First-principles data

crystal & symmetry & case & theory & room-temperature resistivity [uOhm cm] \\
\hline
Ni₂LaB₂ & C2/c & - & GGA-PBEsol & 56.3 \\
VTaZrSi₆ & P2 & - & r²SCAN & 19.1 \\
Ga₂Zn₂YSr & P-3m1 & - & r²SCAN & 32.2 \\
TaV₂ & P-3m1 & lattice fixed to that of V₂W & GGA-PBEsol & 27.2 \\